Computed values

crystal	space group	functional	remark	calculated in-gap extent of unoccupied surface states below the bulk CBM [eV]	calculated extent of occupied surface states into the band gap [eV]	calculated total extent of surface states into the band gap [eV]
CdAsP	Pna21	a search for surface states (r2SCAN)	may differ on a face or cut of like energy	0.00	0.00	0.00
Ag3GeP7	P2_1/m	a search for surface states (r2SCAN)	-	0.02	0.02	0.04
cubic perovskite BaSnO3	-	a search for surface states (r2SCAN)	-	0.71	0.30	1.01
BaSn3O4	P-62c	a search for surface states (r2SCAN)	-	0.00	0.00	0.00
CaGe4O9	C2	a search for surface states (r2SCAN)	may differ on a face or cut of like energy	0.00	1.10	1.10
Sc6TeO12	R-3	a search for surface states (r2SCAN)	-	0.17	0.25	0.42
GaTa3O9	Pmma	a search for surface states (r2SCAN)	the crystal distorts in a learned potential	0.00	0.26	0.26
TlAsO3	R-3	a search for surface states (r2SCAN)	-	0.00	0.00	0.00